Calculated properties

formula  symmetry  functional  remark  specific surface energy [J m-2]
(0001) Cu2Cd3P10 surface  R3m  DFT-r2SCAN  may be polar  0.7